GGA-PBEsol predicts that SrZrP2O8 in P-3m1 has a formation energy per atom of -2.91 eV/atom.